Calculated properties

When monoclinic BaZnCu2 in C2/m, no. 12 is calculated with PBEsol, the volume is 21.5 Å³ per atom.